Simulation summary

- adsorbate-free Mo(110), surface Mo atom (bonded to 10 Mo, and to O and C of the adsorbate; 0.1 Å above the adsorbate-free surface's top heavy atom) beside the adsorbed product of the step Cu(acac)2 → Cu(acac)* + acac*, surface coverage 0.89 nm⁻²: r2SCAN ΔSCF on r2SCAN+rVV10 geometries (remark: its lab check passed, but had no case like this; the product may have lower forms) binding energy of the Mo 3d5/2 photoemission line (zero at the Fermi level, calibrated using one measured line) 227.90 eV, E<sub>B</sub>(Mo 3d5/2) − E<sub>B</sub>(substrate Mo 3d5/2) 0.00 eV, Mo 3d5/2 XPS shift due to initial-state effects, measured from the substrate's own peak 0.11 eV, final-state contribution to the Mo 3d5/2 core-level shift relative to the substrate peak -0.11 eV